Calculated properties

Within HSE06, rhombohedral cobalt aluminum oxide Co3AlO6 in R3 is found to have a theoretical smallest direct gap of 3.94 eV.
TaBF8 in P-1 was studied in r²SCAN+rVV10, where its theoretical smallest direct gap equals 6.33 eV.
trigonal Hg4Po3Te in P3121 was studied in r²SCAN+rVV10, where its shear modulus of elasticity equals 13 GPa and its elastic modulus (E) equals 34 GPa.
BaGa2TiO6 in R3 was studied in r²SCAN, where its net magnetization equals 0.00 μB/atom.
Within r²SCAN, orthorhombic yttrium tantalum oxide Y2TaO5 in Pnma is found to have a net magnetization of 0.02 μB/atom.
Within r²SCAN, monoclinic neodymium zirconium vanadium oxide Nd2ZrVO6 in P21/c is found to have a K0 of 166 GPa.
rhombohedral PtSi2As4 in R-3m was studied in r²SCAN+rVV10, where its formation energy per atom equals -0.18 eV per atom.
Within r²SCAN+rVV10, monoclinic niobium palladium sulfide NbPdS3 in Pm (non-spin-polarized) is found to have a density of 5.23 g/cm^3, a cohesive energy of 4.99 eV per atom and a N(EF) of 0.346 per eV per atom.
Within r²SCAN+U, monoclinic manganese vanadium fluoride MnVF5 in C2/c is found to have a theoretical smallest direct gap of 1.73 eV.
Within r²SCAN, trigonal lithium oxide Li3O in P-3m1 is found to have a formation energy per atom of -1.47 eV per atom.
trigonal indium titanium nitride InTiN2 in P-3m1 was studied in r²SCAN, where its volume per atom equals 14.2 Å^3/atom.
Within r²SCAN, the (001) surface of orthorhombic InMnCrTi4Sb in Pmm2 is found to have a γ_surf of 1.37 J/m^2.
Within r²SCAN, tetragonal scandium manganese silicide ScMn3Si in P4/nmm is found to have a density of 5.03 g/cm^3, an energy above the convex hull of competing phases of 44 meV/atom, a cohesive energy of 4.04 eV per atom and a N(EF) of 0.60 per eV per atom.
trigonal ruthenium carbide Ru7C in P-3m1 was studied in r²SCAN, where its formation energy per atom equals 0.07 eV per atom.
cubic copper cobalt molybdenum oxide Cu6CoMo4O16 in F-43m was studied in r²SCAN+U (remark: the magnetic order is undecided), where its net magnetization equals 0.11 μB/atom.
Within r²SCAN, Cr2CoP3 in Pnma is found to have a K0 of 74 GPa.
Within r²SCAN, triclinic MgB3N3Se in P-1 is found to have a formation energy per atom of -1.37 eV per atom.
triclinic BiOS in P1 was studied in r²SCAN+rVV10, where its net magnetization equals 0.00 μB/atom.
As measured, MnFe2O4 (spinel, Fd-3m) has a density of 4.87 g/cm³ (X-ray density). Within r²SCAN+U, monoclinic manganese iron oxide MnFe2O4 in Pc is found to have a density of 3.84 g/cm^3 and an energy above the convex hull of competing phases of 133 meV/atom.
Ni2TeS2 in P3 was studied in PET-OMat, harmonic, on a structure that the potential relaxed and DFT didn't, where its lowest Γ-point optical phonon frequency from a machine-learned potential (negative if imaginary) equals 14 1/cm, its ML-potential frequency of the top Gamma-point phonon excluding the LO shift equals 400 1/cm, its lowest cell-doubling zone-boundary phonon frequency (MLIP, imaginary modes shown as negative) equals 8 1/cm, its largest imaginary phonon frequency from a machine-learning potential (given as negative, 0 if none) equals 0 1/cm, its upper limit of the phonon spectrum predicted by an ML potential equals 408 1/cm and its average phonon frequency from a machine-learning interatomic potential equals 209 1/cm.
Within r²SCAN, VNiB in F-43m (remark: the magnetic order is undecided) is found to have a net magnetization of 0.07 μB/atom.
Within r²SCAN, orthorhombic BeB2N2 in Pnnm is found to have a volume per atom of 6.3 Å^3/atom.
Within r²SCAN, Cr3SnC in Pm-3m is found to have a theoretical band gap of 0.00 eV.
trigonal Mn3SbAs in P3m1 was studied in HSE06+D3, where its theoretical smallest direct gap equals 1.02 eV and its density equals 5.93 g/cm^3.